Formula; System; Method; Remark; Diffuseness 1 - p of electron scattering (share of drift momentum lost, 0 if specular); Added resistivity times thickness per surface of a thick film (averaged over current directions) [μΩ cm nm]; Added resistivity times thickness per surface of a thick film (current along [001]) [μΩ cm nm]; Added resistivity times thickness per surface of a thick film (current along [010]) [μΩ cm nm]; Diffuse-scattering cross-section per defect [Å²]; Rise in resistivity times thickness over the clean surface's, scaled to one defect per nm² [μΩ cm nm]
Pmmn Cu3Al(100) with one adsorbed N atom per cell; 92 Å² surface cell, with the a axis shorter than b; LAK + Boltzmann transport; the same calculation in r2SCAN missed its lab check on pure metals; 0.543; 9.59; 8.92; 10.25; 40.4; 7.13